gas-phase formation of Al(CH₃O)(CH₃)Cl and CH₄ from Al(CH₃)₂Cl and CH₃OH by protonolysis
functional: ωB97M-V//ωB97X-D3(BJ)
quantum tunnelling correction factor at 100 °C from the Eckart model for the highest transition state: 1
quantum tunnelling correction factor at 200 °C from the Eckart model for the highest transition state: 1
quantum tunnelling correction factor at 300 °C from the Eckart model for the highest transition state: 1
quantum tunnelling correction factor at 400 °C from the Eckart model for the highest transition state: 1